Q: What does r²SCAN give for interstitial He in ZrSi2 (Cmcm) (most stable site, He next to 5 Si)?
A: The lowest of the three local vibrational mode energies of He (host atoms fixed) is 80 meV, the ħω_2 of He in the frozen host (ω_1 ≤ ω_2 ≤ ω_3) is 81 meV and the energy of the highest of the three local vibrational modes of He in a frozen host lattice is 88 meV.